First-principles data

Formula	Space group	Functional	Formation energy [eV atom⁻¹]
TiCrRuGa	F4̄3m	DFT (r2SCAN)	-0.5
ScMgInAl	Pmmm	DFT (r2SCAN)	-0.4
MgFeSb6	C2/m	r²SCAN+rVV10	0.0
PuSn₂Sb	P4/mmm	r²SCAN+rVV10	-0.5
SnSb₃Se₆	P2₁/m	r²SCAN+rVV10	-0.3
ordered NaAuSe₀.₅S₀.₅	Amm2	DFT (r2SCAN)	-0.7
V₁₂P₇	P6̄	DFT (r2SCAN)	-0.9
TiFe₄Ni₁₅	P4/mmm	DFT (r2SCAN)	-0.2
TlPdBr₃	C2/c	r²SCAN+rVV10	-0.6
Hg₂Tl₂Se	R3̄m	r²SCAN+rVV10	-0.2
CaIn₃	I4/mmm	DFT (r2SCAN)	-0.4
Sc8NiSn2	C2/m	DFT (r2SCAN)	-0.4
Zr₂WPd	P4/mmm	DFT (r2SCAN)	-0.3
NbPt₄	Imma	DFT (r2SCAN)	-0.5
Ti₆FeNi	I4/mmm	DFT (r2SCAN)	-0.1
CaLa₂RuO₆	P2₁/c	DFT (r2SCAN)	-2.9
Li3Mg2PuO6	C2/m	r²SCAN+U	-2.7
Sr2Pd4ZnAs3	P-4m2	DFT (r2SCAN)	-0.8
FeB₂ (iron diboride)	P6₃/mmc	DFT (r2SCAN)	-0.1
Ba₆PtAu₂Zn	R3	DFT (r2SCAN)	-0.5
Pd₈Ga₂P	P4/mmm	DFT (r2SCAN)	-0.5
V3AlN	Cmcm	DFT (r2SCAN)	-0.7
VWPt₄	P4/mmm	DFT (r2SCAN)	-0.4
La₆Sb₃AsP₂	C2/m	r²SCAN+rVV10	-1.6